DFT results

tetragonal CsLaNb2O7 [No. 123] by r2SCAN -> net magnetic moment 0.00 μB per atom
tetragonal GaCrSbO6 [No. 102] by r²SCAN+U (remark: the magnetic order is undecided) -> net magnetic moment 0.00 μB per atom
orthorhombic (NH4)2BeF4 [No. 62] by r²SCAN+rVV10 -> net magnetic moment 0.00 μB per atom
cubic K2NaN [No. 225] by r2SCAN -> net magnetic moment 0.00 μB per atom
tetragonal BaMn2SiP [No. 107] by r2SCAN -> net magnetic moment 0.00 μB per atom
hexagonal HoNiIn [No. 189] by r2SCAN (remark: 4f moments left out) -> net magnetic moment 0.00 μB per atom
tetragonal CrGeO4 [No. 109] by r2SCAN -> net magnetic moment 0.33 μB per atom
tetragonal NbCo2Pt [No. 123] by r²SCAN+rVV10 -> net magnetic moment 0.23 μB per atom